compound & symmetry & method & result \\
\hline
intermetallic Sr$_{2}$Pd$_{3}$AuGa$_{4}$ & #115 & r2SCAN meta-GGA & principal component of the electric field gradient at the strontium site 0.93 ×10²¹ V/m²; Sr quadrupolar asymmetry parameter η$_{Q}$ 0.58; absolute value of the nuclear quadrupole coupling constant of strontium 6.88 MHz; Sr NQR frequency ν$_{NQR}$ (highest line) 1.11 MHz \\
HfGeMoO$_{6}$ & #102 & r2SCAN+U & principal component of the electric field gradient at the hafnium site 16.0 ×10²¹ V/m²; Hf quadrupolar asymmetry parameter η$_{Q}$ 0.10; absolute value of the nuclear quadrupole coupling constant of hafnium 1307 MHz; Hf NQR frequency ν$_{NQR}$ (highest line) 280 MHz; principal component of the electric field gradient at the germanium site 1.75 ×10²¹ V/m²; Ge quadrupolar asymmetry parameter η$_{Q}$ 0.17 \\
La4Ni2Zn3 & C2/m & r2SCAN meta-GGA & principal component of the electric field gradient at the nickel site 5.43 ×10²¹ V/m²; Ni quadrupolar asymmetry parameter η$_{Q}$ 0.54; absolute value of the nuclear quadrupole coupling constant of nickel 21.3 MHz; Ni NQR frequency ν$_{NQR}$ (highest line) 11.1 MHz \\
thallium vanadium sulfide & #217 & r2SCAN+rVV10 & principal component of the electric field gradient at the thallium site -13.9 ×10²¹ V/m²; Tl quadrupolar asymmetry parameter η$_{Q}$ 0.00; principal component of the electric field gradient at the vanadium site 0.00 ×10²¹ V/m²; principal component of the electric field gradient at the sulfur site -1.96 ×10²¹ V/m²; S quadrupolar asymmetry parameter η$_{Q}$ 0.00; absolute value of the nuclear quadrupole coupling constant of sulfur 3.30 MHz \\
Pd$_{7}$SnAs$_{2}$Te$_{2}$ & #139 & r2SCAN meta-GGA & principal component of the electric field gradient at the tin site 3.20 ×10²¹ V/m²; Sn quadrupolar asymmetry parameter η$_{Q}$ 0.00; principal component of the electric field gradient at the arsenic site -9.00 ×10²¹ V/m²; As quadrupolar asymmetry parameter η$_{Q}$ 0.00; absolute value of the nuclear quadrupole coupling constant of arsenic 67.7 MHz; As NQR frequency ν$_{NQR}$ (highest line) 33.8 MHz \\
Co4N & Pm-3m & r2SCAN meta-GGA & principal component of the electric field gradient at the nitrogen site 0.00 ×10²¹ V/m² \\
Ni2CuAuN & P4/mmm & r2SCAN meta-GGA & principal component of the electric field gradient at the nickel site 5.62 ×10²¹ V/m²; Ni quadrupolar asymmetry parameter η$_{Q}$ 0.04; absolute value of the nuclear quadrupole coupling constant of nickel 22.0 MHz; Ni NQR frequency ν$_{NQR}$ (highest line) 11.0 MHz; principal component of the electric field gradient at the copper site 1.97 ×10²¹ V/m²; Cu quadrupolar asymmetry parameter η$_{Q}$ 0.00 \\
calcium platinum iridium oxide (CaPtIrO$_{6}$) & #163 & r2SCAN meta-GGA & principal component of the electric field gradient at the calcium site -0.84 ×10²¹ V/m²; Ca quadrupolar asymmetry parameter η$_{Q}$ 0.00; absolute value of the nuclear quadrupole coupling constant of calcium 0.829 MHz; Ca NQR frequency ν$_{NQR}$ (highest line) 0.178 MHz; principal component of the electric field gradient at the oxygen site -8.36 ×10²¹ V/m²; O quadrupolar asymmetry parameter η$_{Q}$ 0.86 \\
barium orthotellurate & #148 & r2SCAN meta-GGA & principal component of the electric field gradient at the barium site 7.89 ×10²¹ V/m²; Ba quadrupolar asymmetry parameter η$_{Q}$ 0.60; absolute value of the nuclear quadrupole coupling constant of barium 45.0 MHz; Ba NQR frequency ν$_{NQR}$ (highest line) 23.9 MHz \\
hafnium titanium tin carbide (HfTiSnC) & #187 & r2SCAN meta-GGA & principal component of the electric field gradient at the hafnium site 12.3 ×10²¹ V/m²; Hf quadrupolar asymmetry parameter η$_{Q}$ 0.00; absolute value of the nuclear quadrupole coupling constant of hafnium 1001 MHz; Hf NQR frequency ν$_{NQR}$ (highest line) 215 MHz; principal component of the electric field gradient at the titanium site 1.65 ×10²¹ V/m²; Ti quadrupolar asymmetry parameter η$_{Q}$ 0.00 \\
rubidium lanthanum selenide (RbLaSe$_{2}$) & #166 & r2SCAN+rVV10 & principal component of the electric field gradient at the rubidium site -3.72 ×10²¹ V/m²; Rb quadrupolar asymmetry parameter η$_{Q}$ 0.00; absolute value of the nuclear quadrupole coupling constant of rubidium 12.0 MHz; Rb NQR frequency ν$_{NQR}$ (highest line) 6.01 MHz; principal component of the electric field gradient at the lanthanum site 4.36 ×10²¹ V/m²; La quadrupolar asymmetry parameter η$_{Q}$ 0.00 \\
Cs3InAs2 & Ibam & r2SCAN+rVV10 & principal component of the electric field gradient at the indium site -0.99 ×10²¹ V/m²; In quadrupolar asymmetry parameter η$_{Q}$ 0.69; absolute value of the nuclear quadrupole coupling constant of indium 18.6 MHz; In NQR frequency ν$_{NQR}$ (highest line) 2.97 MHz; principal component of the electric field gradient at the arsenic site -16.4 ×10²¹ V/m²; As quadrupolar asymmetry parameter η$_{Q}$ 0.14 \\
intermetallic MgPt$_{2}$Sn$_{2}$ & #12 & r2SCAN meta-GGA & principal component of the electric field gradient at the magnesium site -3.78 ×10²¹ V/m²; Mg quadrupolar asymmetry parameter η$_{Q}$ 0.38; absolute value of the nuclear quadrupole coupling constant of magnesium 18.2 MHz; Mg NQR frequency ν$_{NQR}$ (highest line) 5.31 MHz; principal component of the electric field gradient at the tin site 10.4 ×10²¹ V/m²; Sn quadrupolar asymmetry parameter η$_{Q}$ 0.76 \\
V$_{3}$CS$_{3}$ & #11 & r2SCAN meta-GGA & principal component of the electric field gradient at the carbon site 0.46 ×10²¹ V/m²; C quadrupolar asymmetry parameter η$_{Q}$ 0.69 \\
intermetallic Hf$_{4}$Zn$_{3}$Ga & #47 & r2SCAN meta-GGA & principal component of the electric field gradient at the gallium site -4.13 ×10²¹ V/m²; Ga quadrupolar asymmetry parameter η$_{Q}$ 0.05; absolute value of the nuclear quadrupole coupling constant of gallium 17.1 MHz; Ga NQR frequency ν$_{NQR}$ (highest line) 8.54 MHz \\
lanthanum iridium antimonide (La$_{3}$IrSb) & #62 & r2SCAN+rVV10 & principal component of the electric field gradient at the antimony site -2.27 ×10²¹ V/m²; Sb quadrupolar asymmetry parameter η$_{Q}$ 0.03; absolute value of the nuclear quadrupole coupling constant of antimony 29.8 MHz; Sb NQR frequency ν$_{NQR}$ (highest line) 8.95 MHz \\
Ga$_{3}$O$_{3}$(PO$_{4}$) & #160 & r2SCAN meta-GGA & principal component of the electric field gradient at the gallium site -5.85 ×10²¹ V/m²; Ga quadrupolar asymmetry parameter η$_{Q}$ 0.23; absolute value of the nuclear quadrupole coupling constant of gallium 24.2 MHz; Ga NQR frequency ν$_{NQR}$ (highest line) 12.2 MHz; principal component of the electric field gradient at the phosphorus site 2.24 ×10²¹ V/m²; P quadrupolar asymmetry parameter η$_{Q}$ 0.00 \\
NiGaGe & R-3m & r2SCAN meta-GGA & principal component of the electric field gradient at the nickel site 0.34 ×10²¹ V/m²; Ni quadrupolar asymmetry parameter η$_{Q}$ 0.00; absolute value of the nuclear quadrupole coupling constant of nickel 1.32 MHz; Ni NQR frequency ν$_{NQR}$ (highest line) 0.660 MHz; principal component of the electric field gradient at the gallium site -0.71 ×10²¹ V/m²; Ga quadrupolar asymmetry parameter η$_{Q}$ 0.00 \\
Mn5OF11 & P1 & r2SCAN+U & principal component of the electric field gradient at the oxygen site -11.1 ×10²¹ V/m²; O quadrupolar asymmetry parameter η$_{Q}$ 0.11; absolute value of the nuclear quadrupole coupling constant of oxygen 6.84 MHz; O NQR frequency ν$_{NQR}$ (highest line) 2.05 MHz \\
cesium germanium triiodide & #12 & r2SCAN+rVV10 & principal component of the electric field gradient at the cesium site 2.52 ×10²¹ V/m²; Cs quadrupolar asymmetry parameter η$_{Q}$ 0.01; absolute value of the nuclear quadrupole coupling constant of cesium 0.209 MHz; Cs NQR frequency ν$_{NQR}$ (highest line) 0.045 MHz \\
Ni2MnV3(PO4)6 & P1 & r2SCAN+U & principal component of the electric field gradient at the manganese site -8.63 ×10²¹ V/m²; Mn quadrupolar asymmetry parameter η$_{Q}$ 0.47; absolute value of the nuclear quadrupole coupling constant of manganese 68.9 MHz; Mn NQR frequency ν$_{NQR}$ (highest line) 19.9 MHz \\
LiSc2Te3 & Immm & r2SCAN+rVV10 & principal component of the electric field gradient at the lithium site -0.03 ×10²¹ V/m²; principal component of the electric field gradient at the scandium site 0.65 ×10²¹ V/m²; Sc quadrupolar asymmetry parameter η$_{Q}$ 0.82; absolute value of the nuclear quadrupole coupling constant of scandium 3.46 MHz; Sc NQR frequency ν$_{NQR}$ (highest line) 0.688 MHz \\
bismuth zinc chloride (BiZnCl$_{5}$) & #15 & r2SCAN+rVV10 & principal component of the electric field gradient at the bismuth site -6.19 ×10²¹ V/m²; Bi quadrupolar asymmetry parameter η$_{Q}$ 0.59; absolute value of the nuclear quadrupole coupling constant of bismuth 63.2 MHz; Bi NQR frequency ν$_{NQR}$ (highest line) 10.2 MHz; principal component of the electric field gradient at the zinc site -2.09 ×10²¹ V/m²; Zn quadrupolar asymmetry parameter η$_{Q}$ 0.36 \\
CaMg5Ag6 & Immm & r2SCAN meta-GGA & principal component of the electric field gradient at the calcium site 0.84 ×10²¹ V/m²; Ca quadrupolar asymmetry parameter η$_{Q}$ 0.30; absolute value of the nuclear quadrupole coupling constant of calcium 0.829 MHz; Ca NQR frequency ν$_{NQR}$ (highest line) 0.176 MHz \\